First-principles data

When RbBiTe2 [R-3m] is calculated with PET-OMAD-S (machine-learned potential) (remark: without LO-TO splitting), the maximum zone-center phonon frequency (no LO-TO splitting) is 125 cm^-1.